Q: What does GGA-PBEsol give for an ultrathin sheet of W2MoS4Se2 (remark: doubtful)?
A: The electron affinity (EA) is 4.05 eV.

Q: What does r²SCAN+rVV10 give for an ultrathin sheet of Mo2S3Se?
A: The electron affinity (EA) is 4.30 eV.

Q: What does PBE+D3(BJ) give for a sheet of Bi2InSbTe6 (+1.5% biaxial strain in its plane) (remark: doubtful)?
A: The electron affinity (EA) is 4.90 eV.

Task: estimate the GGA-PBEsol result for an ultrathin sheet of TiSnF8 (+1% equibiaxial in-plane strain).
Answer: electron affinity (EA) 6.54 eV

Task: estimate the GGA-PBE result for an ultrathin sheet of HfS2.
Answer: electron affinity (EA) 5.11 eV

Task: estimate the GGA-PBEsol result for an ultrathin sheet of WSSe (remark: doubtful).
Answer: electron affinity (EA) 3.25 eV

Task: estimate the r²SCAN result for an ultrathin sheet of SnS (+1.5% equibiaxial in-plane strain) (remark: doubtful: it relaxed to a cell whose proportions differ from the given one's by over 8%).
Answer: electron affinity (EA) 3.07 eV

Task: estimate the GGA-PBE result for an ultrathin sheet of BiCl3 (uniaxial strain εyy = -1.6%, y in-plane and ⊥ shortest lattice vector).
Answer: electron affinity (EA) 4.41 eV

Task: estimate the HSE result for a sheet of GeSc2Te4 (+0.8% uniaxial strain along a shortest lattice vector).
Answer: electron affinity (EA) 4.19 eV

Task: estimate the GGA-PBEsol result for an ultrathin sheet of Mo2SSe3 (uniaxial strain of +0.8% parallel to the shortest primitive vector) (remark: doubtful).
Answer: electron affinity (EA) 3.76 eV

Q: What does PBE+rVV10L give for an ultrathin sheet of Ti2Se3S (+4.5% equibiaxial in-plane strain)?
A: The electron affinity (EA) is 5.68 eV.

Q: What does GGA-PBEsol give for a sheet of PbSnNF (+2.4% biaxial strain in its plane)?
A: The electron affinity (EA) is 4.77 eV.

Q: What does DFT-LDA give for a sheet of In2SeS (+2% uniaxial strain in its plane, at right angles to a shortest lattice vector)?
A: The electron affinity (EA) is 4.78 eV.

Q: What does TPSS give for a sheet of BiSbS3?
A: The electron affinity (EA) is 5.03 eV.

Task: estimate the GGA-PBE result for an ultrathin sheet of Tl2ClI (remark: doubtful).
Answer: electron affinity (EA) 2.83 eV

Q: What does GGA-PBEsol give for an ultrathin sheet of WTe2 (+1.6% equibiaxial in-plane strain)?
A: The electron affinity (EA) is 3.79 eV.

Task: estimate the PBE+D3 result for a sheet of SrPbPBr (remark: doubtful).
Answer: electron affinity (EA) 4.77 eV

Q: What does PBE+SOC give for an ultrathin sheet of Sb2Se3?
A: The electron affinity (EA) is 5.05 eV.

Q: What does TPSS give for an ultrathin sheet of InSe?
A: The electron affinity (EA) is 4.40 eV.

Task: estimate the rev-vdW-DF2 result for an ultrathin sheet of NaSbSeTe (uniaxial strain of -1.2% parallel to the shortest primitive vector).
Answer: electron affinity (EA) 4.45 eV

Q: What does GGA-PBEsol give for an ultrathin sheet of InS (+1.5% equibiaxial in-plane strain)?
A: The electron affinity (EA) is 4.65 eV.

Task: estimate the GGA-PBEsol result for an ultrathin sheet of Ge2SSe.
Answer: electron affinity (EA) 3.43 eV

Task: estimate the r²SCAN result for an ultrathin sheet of HfTiS2Se2 (uniaxial Δa/a0 = +2.4% at fixed transverse dimensions, with a the shortest lattice vector).
Answer: electron affinity (EA) 5.43 eV

Q: What does r²SCAN give for a sheet of Hf2ZrS4Se2 (+0.8% uniaxial strain along a shortest lattice vector)?
A: The electron affinity (EA) is 5.05 eV.